DFT results

| Crystal | Symmetry | Theory | Energy of formation [eV per atom] |
|---|---|---|---|
| NiSnO3 | R-3 | GGA-PBE | -1.19 |